First-principles data

Within PBEsol, Sn substituting for Si at the coincidence interface of Si-terminated CoSi2(111) with β-Si3N4(0001) (one solute atom per 0.49 nm², matched at 4:1 surface cells, rotated by 0°, Si3N4 strained by -1.2% and -1.2%) (remark: the same calculation in r2SCAN missed its lab check; an idealized interface, with no sites tried inside the Si3N4; depends on the coverage, as the cell is narrow; the fracture surfaces are metastable) is found to have a Rice-Wang change in the work of separation per solute atom (negative if embrittling) (solute on the CoSi2 fracture surface) of -1.68 eV.
the conversion of adsorbed N2O to adsorbed N2 plus adsorbed oxygen on Ru(0001) covered beforehand by 1.3 DMPD per nm² (1.59 nm² cell, dmpd: 2,4-dimethylpentadienyl) was studied in harmonic transition-state theory on r²SCAN+rVV10//rev-vdW-DF2 (remark: the same calculation in rev-vdW-DF2 missed its lab check on clean surfaces' barriers), where its log10 of the forward rate constant in s⁻¹ (200 °C) equals 11.4, its log10 of the forward rate constant in s⁻¹ (300 °C) equals 11.8, its log10 of the forward rate constant in s⁻¹ (400 °C) equals 12.0, its log10 of the backward rate constant in s⁻¹ (300 °C, per site at unit coverages) equals -13.1 and its log10 of the reaction probability per collision from the gas (300 °C, if the layer doesn't block it) equals 0.0.
gaseous MgCp(CF3) (name: (cyclopentadienyl)(trifluoromethyl)magnesium) was studied in ωB97X-D3(BJ), where its Hirshfeld charge on the Mg atom equals 0.58 e, its Hirshfeld charge on the cyclopentadienyl ligand equals -0.17 e and its Hirshfeld charge on the trifluoromethyl ligand equals -0.41 e.
Within DD-r²SCAN, interstitial H next to interstitial O in monoclinic HfO2 [P21/c] (net spin 1 μB at charge 0 and 0 μB at charge -1) (remark: one charge is never the lowest (negative U); the host also self-traps holes; such barriers missed their lab check, and real ones can be far lower) is found to have a Marcus capture barrier (hole capture at charge -1) of 0.03 eV.